Calculated properties

r²SCAN gives CaSnSeS (space group I-4m2) an energy of mixing ΔE_mix (reference states: CaSnS2 and CaSnSe2, both in space group P4/mmm) of 9.125 meV/atom.